Within r2SCAN+rVV10, a free-standing (100) film of 6 cation layers cut from non-polar orthorhombic (Pbcn) Hf0.5Zr0.5O2 (indexed on a 4.9 × 5.7 × 5.2 Å cell, Hf and Zr in alternate planes, with 1 × (O replaced by NH) on each face per 30 Å² cell) (remark: not checked against measurements; it may have no barrier to the lower form; only metastable) is found to have a surface energy (mean of both faces, relative to the crystal and free NH3 and H2O at 0 K) of 2.86 J/m², an energy relative to the bulk monoclinic (P21/c) phase and free NH3 and H2O at 0 K of 1015.0 meV per cation and an energy above the lowest structure found for this film of 61 meV per cation.